Formula & System & Method & Remark & Cr partial atomic charge (Hirshfeld) [e] & Hirshfeld charge on each terminal O atom bonded to the central Cr [e] & Least positive Hirshfeld charge on one isopropoxo ligand [e] & Most positive Hirshfeld charge on one isopropoxo ligand [e] & Hirshfeld spin density on Cr & Hirshfeld spin on each terminal O bound directly to the central Cr \\
\hline
gaseous CrO2(OiPr)2⁺ & doublet, cation of: diisopropoxodioxochromium & ωB97X-D3(BJ) & the ion is at best metastable & 0.82 & -0.22 & 0.14 & 0.48 & -0.08 & 0.06 \\